DFT results

Crystal  Space group  Case  Theory  Remark  Y 3d core-level shift relative to the same site in the perfect crystal [eV]  Y 3d core-level binding energy shift relative to the average over Y sites in the perfect crystal [eV]
cubic Y₂O₃  Ia3̄  F replacing O paired with a H interstitial, charge 0, atom: Y with 1 H at 2.18 Å, 5 O at 2.22 to 2.36 Å and 1 F at 2.55 Å, 2.2 Å from the defect  PBEsol ΔSCF on r2SCAN geometries  such values missed their lab check, which had only other elements  0.00  -0.03